Task: estimate the GAM result for Ni2LaMgSi2 [P-3m1, #164].
Answer: ΔEf -0.50 eV per atom

Task: estimate the DFT (PBEsol) result for TiRuAuSn [I-4m2] (remark: doubtful).
Answer: ρab (phonon-limited, 300 K) 175.4 uOhm cm, c-axis electron-phonon resistivity at 300 K 237.6 uOhm cm, λ 2.099 and mean free path le of conduction electrons at 300 K 0.913 nm

Q: What does r2SCAN+SOC give for InPt2Sc [P4/mmm, #123] (remark: doubtful)?
A: The avg. Fermi velocity vF is 5.847 10⁵ m/s.

Q: What does HSEsol give for tetragonal SiS2 [I-42d] (-4.5% uniaxial strain along [001], other dimensions held)?
A: The calculated direct band gap is 3.996 eV.

Q: What does PET-MAD-S 1.6 (machine-learned potential) give for Fr2CaZnI6 [P-3m1] (remark: without LO-TO splitting)?
A: The highest Γ-point phonon frequency is 209 cm^-1.

Q: What does PBEsol+DMFT give for GaRh2CaSi [I4mm, #107]?
A: The highest long-lived on-site d-electron moment in the paramagnetic (PM) phase is 0.008 μB, the highest instantaneous on-site magnetic moment of the d electrons is 1.137 μB and the QP mass enhancement is 1.042.

Task: estimate the HSE03 result for Pb3Sn2Se6 [C2, #5].
Answer: calculated energy gap 0.46 eV

Task: estimate the DFT (PBEsol) result for Ge3SnTe4 [I-42m, #121] (on the lattice of Cd3SnTe4).
Answer: DOS within ~0.2 eV of EF 0.319 states/eV per atom

Task: estimate the PET-OMat-S (machine-learned potential) result for Ba2NaKBr6 [R3, #146].
Answer: volume per atom 41.3 A^3/atom

Q: What does r2SCAN+D4 give for MgBa2SeO6 [Fm-3m, #225]?
A: The volume per atom is 12.5 A^3/atom.

Task: estimate the GW (G0W0@r2SCAN) result for AlB2P2As [I-4m2] (+2% biaxial strain in the (001) plane, other dimensions held).
Answer: calculated direct band gap 1.585 eV

Task: estimate the SevenNet-l3i5+D3(BJ) (machine-learned potential) result for Lu2CCl2 [R-3m, #166].
Answer: lowest optical phonon frequency at Γ (imaginary shown as negative) 76.74 cm^-1